Calculated properties

crystal; space group; system; method; result
titanium zirconium sulfide TiZr2S6; -; sheet, -1.2% uniaxial strain in its plane, at right angles to a shortest lattice vector; GGA-PBEsol; "energy relative to the unstrained structure 1.298 meV per atom; uniaxial stress (tension positive) -0.943 N/m"
double perovskite Sr2MgMoO6; I4/m; +2.4% uniaxial strain along [100], other dimensions held; PET-OMat-S (machine-learned potential); "energy relative to the unstrained structure 4.817 meV per atom; axial stress under uniaxial loading (tensile positive) 4.941 GPa"
MgCdGe2P4; I-4; -1.2% biaxial strain in the (001) plane; GGA-PBEsol; "energy relative to the unstrained structure 1.855 meV per atom; ⟨σ∥⟩ (tension positive) -1.100 GPa"
tin bismuth indium telluride SnBiInTe4; -; sheet, -0.75% biaxial strain in its plane; GGA-PBE; "energy relative to the unstrained structure 0.967 meV per atom; average in-plane stress (tensile positive) -0.704 N/m"
Co-Pt-Al compound CoPt3Al6; P3m1; +2.4% biaxial strain in the (0001) plane; EAM (force field); "energy relative to the unstrained structure 7.292 meV per atom; ⟨σ∥⟩ (tension positive) 2.863 GPa"
indium gallium yttrium nitride InGaY2N4; P-42m; +1.5% biaxial strain in the (100) plane; SevenNet-0+D3(BJ) (machine-learned potential); "energy relative to the unstrained structure 2.369 meV per atom; ⟨σ∥⟩ (tension positive) 1.539 GPa"
Li-Ag-In-Sn compound Li4AgInSn2; R-3m; -0.75% uniaxial strain along [11-20]; PET-OMat-S (machine-learned potential); "energy relative to the unstrained structure 0.072 meV per atom; axial stress under uniaxial loading (tensile positive) -0.136 GPa"
ScTaO4; Pc; +2% biaxial strain in the (010) plane; r²SCAN; "energy relative to the unstrained structure 4.888 meV per atom; ⟨σ∥⟩ (tension positive) 4.034 GPa"